DFT results

compound; case; theory; remark; ionization energy from the bulk VBM averaged over both surfaces [eV]
a free-standing (-111) film of 5 cation layers cut from monoclinic (P21/c) ZrO2; with 6 H2O taken up on each face per 44 Å² cell; r2SCAN+rVV10; "the same calculation in HSE06 missed its lab check; some molecules are loosely bound and turn easily; sensitive to the arrangement of H; the k-mesh can miss a band edge"; 6.29